According to r²SCAN+rVV10, CuYSb2 (#129) has a shear modulus of 31 GPa and a Young's modulus of 82 GPa.
At the r²SCAN+rVV10 level, Pr3CuN3 (P4/mmm) shows a shear modulus of 78 GPa and a Young's modulus of 196 GPa.